Simulation summary

A Ga atom (bonded to 4 O; 3.69 Å from the defect) at an O vacancy (charge 0; the missing O was bonded to 1 In and 3 Zn; nearest metals Zn at 1.7 Å, Zn at 1.9 Å, In at 2.0 Å, Zn at 2.5 Å and Ga at 3.5 Å) in am-InGaZnO<sub>4</sub> was studied in r²SCAN (remark: not checked against measurements; a learned potential made the glass; it may ionize in a larger cell; with the core hole its sign may differ), where its initial-state chemical shift of the Ga 1s binding energy from its mean in the defect-free film equals -0.04 eV and its defect-induced initial-state shift in the Ga 1s binding energy of the same atom equals -0.01 eV.